First-principles data

Q: What does r2SCAN molecular dynamics give for the recoil ejection of N from the surface of AlN (0001) bearing three F atoms for each four Al atoms of the top layer (momentum imparted along the outward normal to N lying 2.23 Å below the uppermost atom and held to the surface by 4 N-Al bonds, 1.00 nm² surface cell at 0 K) (remark: not checked against measurements)?
A: The estimated kinetic energy remaining in the outward motion of N once free of the surface, given a recoil of 14.67 eV is 0.08 eV and the estimated kinetic energy remaining in the outward motion of N once free of the surface, given a recoil of 15.84 eV is 2.03 eV.